First-principles data

Crystal; Symmetry; Case; Method; Result
defect chalcopyrite ZnGa2Se4; I-4; -; r2SCAN+rVV10; "shear modulus μ 29 GPa; modulus of elasticity in tension 71 GPa"
Pt5GeSb; #123; -; r2SCAN; "shear modulus μ 24 GPa; modulus of elasticity in tension 69 GPa"
Mn2AsTe; #33; -; the study of a magnetic slab (r2SCAN); calculated band gap of the semiconducting spin channel at the surface 1.28 eV
CsKAgNbS4; #82; -; r2SCAN+rVV10; mean atomic volume 29 A^3/atom
Sr3Lu2Si3O12; #230; -; HSE06; mean atomic volume 13 A^3/atom
SrRu2Ge2; I4/mmm; -; r2SCAN; mean atomic volume 19 A^3/atom
AuVO4; #15; (11-1) slab; r2SCAN; valence band maximum below the vacuum level 7.6 eV
Sm3AlO6; #14; -; r2SCAN+rVV10; bulk modulus B0 176 GPa
V2O5; #12; scheme: MBD-FI, parts: layers; HSE06+TS (on r2SCAN+D4's structures); HSE06+TS exfoliation energy 29.0 meV/Å^2
Ba3Ga2O6; #139; -; HSE06; "calculated Eg (direct) 2.94 eV; bandgap calculated with spin–orbit coupling (SOC) 2.42 eV"
Ba31O30(OH)Br; #1; -; r2SCAN; heat of formation -2.7 eV/atom
Ir2B; #58; -; r2SCAN; "shear modulus μ 78 GPa; modulus of elasticity in tension 216 GPa"